1. 2,2,6,6-tetramethyl-3,5-heptanedione (enol) adsorbed on Mo(110), with half a layer of O in threefold hollows (2×1), coverage 0.55 per nm², intact: r²SCAN+rVV10 (remark: at best metastable, as a reacted form is lower in r2SCAN+rVV10) deformation energy of the substrate 0.22 eV, ΔE_def of the adsorbate 0.37 eV, adsorbate-surface interaction energy relative to the deformed fragments -1.91 eV, dispersion component of the adsorption energy from the nonlocal correlation functional -0.89 eV
2. HBr adsorbed on bare hexagonal La2O3(0001), molecularly adsorbed at 0.83 per nm²: r²SCAN+rVV10 (remark: at best metastable, as a reacted form is lower in r2SCAN+rVV10) deformation energy of the substrate 0.01 eV, ΔE_def of the adsorbate 0.00 eV, adsorbate-surface interaction energy relative to the deformed fragments -0.33 eV, dispersion component of the adsorption energy from the nonlocal correlation functional -0.13 eV, ΔZPVE upon adsorption 0.04 eV, maximum adsorbate vibrational wavenumber (harmonic approximation) 2542 cm⁻¹
3. Nb(NMe2)5 adsorbed on α-cristobalite SiO2(101) with 4.9 single silanols per nm², molecularly adsorbed at 0.61 per nm²: r²SCAN+rVV10 deformation energy of the substrate 0.15 eV, ΔE_def of the adsorbate 0.18 eV, adsorbate-surface interaction energy relative to the deformed fragments -1.26 eV, dispersion component of the adsorption energy from the nonlocal correlation functional -0.53 eV
4. MoO2Cl2 adsorbed on the bare (111) facet of Ni, molecularly adsorbed at 1.20 per nm²: r²SCAN+rVV10 (remark: at best metastable, as a reacted form is lower in r2SCAN+rVV10) deformation energy of the substrate 0.28 eV, ΔE_def of the adsorbate 3.73 eV, adsorbate-surface interaction energy relative to the deformed fragments -6.45 eV, dispersion component of the adsorption energy from the nonlocal correlation functional -0.66 eV, ΔZPVE upon adsorption -0.01 eV, maximum adsorbate vibrational wavenumber (harmonic approximation) 993 cm⁻¹